Calculated properties

* BaSrTi2O6 (space group Fm-3m, No. 225), +0.75% biaxial strain parallel to (111): MACE-MPA-0 (machine-learned potential) energy relative to the unstrained cell 1.621 meV/atom, mean in-plane stress, positive in tension 2.700 GPa
* In2PAs (space group P-4m2), +1.2% shear strain between [110] and [001]: DFT-PBEsol lowest optical phonon at the zone centre (negative if imaginary) 55.82 cm⁻¹
* Zn5S3Se2 (space group Cm, No. 8), uniaxial [001] strain of +1%: DFT-r2SCAN volume 20.9 Å³/atom
* Sn4GeSi3 (space group R3m, No. 160), biaxially strained by +1% in the (0001) plane, cell otherwise fixed: DFT-r2SCAN density of states within about 0.2 eV of the Fermi level 0.128 states/eV per atom
* Cd7ZnS8 (space group P3m1, No. 156): PW91 calculated smallest direct gap 1.253 eV
* GdBiV2O8 (space group I-4m2, No. 119): DFT-PBE density 5.721 g/cm³, mean distance to the nearest neighbour 1.836 Å, lattice constant a 7.342 Å, lattice constant c 6.420 Å, mean distance from the Bi site to its 8 nearest neighbours 2.462 Å
* CdMgSn2O6 (space group R3, No. 146): DFT-PBE elastic constant C33 177.0 GPa, elastic constant C44 41.92 GPa, hole mass (harmonic mean over directions) 2.342 m_e
* CdZnO2 (space group P3m1, No. 156), at a pressure of 5 GPa: DFT-PBEsol lattice constant a 3.319 Å, lattice constant c 16.78 Å, density 6.531 g/cm³, mean distance to the nearest neighbour 2.022 Å, shortest distance from Zn to its first shell of neighbours 1.916 Å, longest distance from Zn to its first shell of neighbours 1.998 Å
* Ge3Pb2C3 (space group P3m1, No. 156): DFT-PBE formation energy 0.46 eV/atom
* Mo6C5 (space group C2/m, No. 12): DFT-PBE density of states within about 0.4 eV of the Fermi level 0.602 states/eV per atom
* BiSb (space group R3m, No. 160), uniaxial [0001] strain of +1.5%: MACE-MPA-0 (machine-learned potential) (remark: doubtful: it relaxed to a cell whose proportions differ from the given one's by over 8%; without LO-TO splitting) highest zone-center phonon 136 cm-1
* GaBCO, free-standing 2D crystal: DFT-PBEsol lattice constant a 2.856 Å, mean distance to the nearest neighbour 1.754 Å, height between the outermost atoms 2.968 Å
* W3MoO12 (space group P4/mmm, No. 123), -3% strain along [100], no Poisson relaxation: PET-MAD-S 1.6 (machine-learned potential) energy relative to the unstrained cell 24.63 meV/atom, uniaxial stress, positive in tension -20.81 GPa
* GeSi4C4Sn (space group P3m1, No. 156), -2% biaxial strain parallel to (10-10): MACE-MPA-0 (machine-learned potential) volume 13.1 Å³/atom
* beta-tridymite SiO2 (space group P63/mmc): DFT (LDA) electron effective mass 0.60 m_e [experiment: SiO2 (amorphous): electron mass = 0.5 m_e (film, tunnelling effective mass, thermally grown thin oxide, Fowler-Nordheim tunnelling)]
* Ta5Nb3C8 (space group R-3m, No. 166): DFT-r2SCAN formation energy -0.73 eV/atom